Calculated properties

GGA-PBEsol gives LaLuAl2O6 (R32) (-1.2% biaxial strain in the (0001) plane) a strain normal to the (0001) plane of 0.629 %.
GGA-PBEsol predicts that NaGdSSe (R3m) (+3% (0001) biaxial strain) has a strain normal to the (0001) plane of -2.480 %.
r²SCAN predicts that ordered Hf<sub>0.5</sub>Ti<sub>0.5</sub>C (R-3m) (-2.25% (0001) biaxial strain) has a strain normal to the (0001) plane of 1.173 %.
r²SCAN predicts that ZrV5CN5 (P3m1) (+1% biaxial strain in the (0001) plane) has a strain normal to the (0001) plane of -0.435 %.
GGA-PBEsol predicts that L11 NiCu (-1% (0001) biaxial strain) has a strain normal to the (0001) plane of 0.649 %.
PBE+D3(BJ) predicts that Nb<sub>2</sub>O<sub>3</sub>Se (P3m1) (-1.5% (0001) biaxial strain) has a strain normal to the (0001) plane of 0.616 %.
GGA-PBEsol gives LiAlSn<sub>2</sub>O<sub>6</sub> (R3) (+1.2% (0001) biaxial strain) a strain normal to the (0001) plane of -0.744 %.
GGA-PBE predicts that YAuO<sub>2</sub> (P6<sub>3</sub>/mmc) (-1.5% (0001) biaxial strain) has a strain normal to the (0001) plane of 1.002 %.